Computed values

crystal & symmetry & functional & DD-r2SCANH minimum direct gap minus fundamental gap [eV] \\
\hline
Na5VO4(SO4) & P2_1 & DD-r2SCANH & 0.00 \\
cubic hafnium(IV) nitride & I-43d & DD-r2SCANH with spin-orbit coupling & 0.00 \\
CsPt2O3 & P-3m1 & DD-r2SCANH with spin-orbit coupling & 0.30 \\
hexagonal perovskite Ba5Ta4O15 & - & DD-r2SCANH with spin-orbit coupling & 0.01 \\
Al3B2P5O20 & C2 & DD-r2SCANH & 0.02 \\
Na2CdSe2 & Cmc2_1 & DD-r2SCANH with spin-orbit coupling & 0.00 \\
kaolinite (Al2Si2O5(OH)4) & - & DD-r2SCANH & 0.09 \\
Rb2CuAuBr6 & C2/m & DD-r2SCANH with spin-orbit coupling & 0.06 \\
rock-salt strontium oxide & - & DD-r2SCANH with spin-orbit coupling & 0.08 \\
Nowotny–Juza LiMgAs & - & DD-r2SCANH with spin-orbit coupling & 0.69 \\
magnesium tetraphosphide (MgP4) & P2_1/c & DD-r2SCANH & 0.13 \\
AgAl3S5 & P1 & DD-r2SCANH with spin-orbit coupling & 0.15 \\